Calculated properties

Calculations on the aqueous cleavage of the Si-F bond of Si(SiH3)3-F (a cluster model of silicon after a halogen's etch) by acid hydrolysis with H3O⁺ (3 further explicit waters, etchant at 1 mol/L, direct path with no adduct) with ωB97M-V/SMD//B3LYP-D4 (remark: this method missed its lab check; no saddle was found, so a constrained structure stands in for it; a structure keeps a stray imaginary mode; probably too high, as the hydronium must stay beside the bond) yield a Gibbs energy of the transition state relative to the separated reactants (Si-O forms, Si-F breaks and 2 H transfers, 25 °C) of 91.2 kJ/mol.
Calculations on the Zr(OH)3-NHZr(OH)3 + H3O⁺ acid hydrolysis reaction (aq, Zr–N cleavage, cluster model of oxidized Zr nitride surface) (microsolvated by 3 additional H2O, c(etchant) = 1 mol/L, bond hydrolysis) with r2SCAN-D4/SMD//B3LYP-D4 (remark: this method missed its lab check; no saddle was found, so a constrained structure stands in for it; includes the metal's uptake of water; the metal may hold too few waters; forms with a further bridge, which can be much lower, were left out) yield a Gibbs energy of the transition state relative to the separated reactants (Zr-N breaks, 25 °C) of -104.8 kJ/mol.
Calculations on the aqueous cleavage of the Zn-O bond of Zn(OH)(H2O)2-OZn(OH)(H2O)2 (a cluster model of an oxide of In, Ga, Zn or Sn, such as IGZO or ITO) by acid hydrolysis with H3O⁺ (microsolvated by 3 additional H2O, c(etchant) = 1 mol/L, bond hydrolysis) with r2SCAN-D4/SMD//B3LYP-D4 (remark: this method missed its lab check; includes the metal's uptake of water; the metal may hold too few waters; forms with a further bridge, which can be much lower, were left out) yield a Gibbs energy of the transition state relative to the separated reactants (Zn-O breaks, 25 °C) of -24.6 kJ/mol and a Gibbs energy of the product complex relative to the separated reactants (25 °C) of -45.9 kJ/mol.
With ωB97M-V/C-PCM//B3LYP-D4, we obtain for aqueous germanium–germanium bond oxidation in the Ge(GeH3)3–GeH3 cluster model of Ge with peracetic acid as the oxidant (3 additional explicit water molecules, 1 M etchant, single-step oxidation) (remark: this method missed its lab check; probably too high, as this functional overestimates saddles with a long O-O bond) a Gibbs energy of the transition state relative to the separated reactants (2 Ge-O bonds form, Ge-Ge breaks and O-O breaks, 25 °C) of 173.4 kJ/mol.
Calculations on the aqueous cleavage of the Hf-O bond of HfF3-OSi(OH)3 (a cluster model of a silicate of Hf) by water (+3 explicit H2O, pure H2O, hydrolysis) with LC-ωPBE-D3(BJ)/SMD//B3LYP-D4 (remark: this method missed its lab check; no saddle was found, so a constrained structure stands in for it; includes the metal's uptake of water; the metal may hold too few waters; forms with a further bridge, which can be much lower, were left out) yield a Gibbs energy of the transition state relative to the separated reactants (Hf-O breaks, 25 °C) of -17.9 kJ/mol.
With ωB97M-V/SMD//B3LYP-D4, we obtain for the reaction in water in which the HO2⁻ anion oxidizes the Ge–H bond of the Ge cluster model GeH(GeH3)2-H (no further explicit waters, etchant at 1 mol/L, one-step oxidation) (remark: this method missed its lab check; probably too high, as this functional overestimates saddles with a long O-O bond; with so few waters the separated reactants lie too high, so the etchant seems too reactive) a Gibbs energy of the transition state relative to the separated reactants (Ge-O forms, H-O forms, Ge-H breaks and O-O breaks, 25 °C) of 113.7 kJ/mol.
With LC-ωPBE-D3(BJ)/SMD//B3LYP-D4, we obtain for the reaction Si(SiH3)2(OH)-SiH3 + H2O (Si-Si cleavage, aqueous, Si cluster model) (no further explicit waters, etchant at 1 mol/L, direct path with no adduct) (remark: this method missed its lab check) a Gibbs energy of the transition state relative to the separated reactants (Si-O forms, Si-Si breaks and H transfer, 25 °C) of 162.3 kJ/mol and a Gibbs energy of the product complex relative to the separated reactants (25 °C) of -59.0 kJ/mol.